Q: What does HSE06 give for a zirconium self-interstitial in Fr2ZrW3O12 [#5]?
A: The transition level ε(4+/3+) measured from the VBM is 2.95 eV and the transition level ε(4+/3+) measured down from the CBM is 1.44 eV.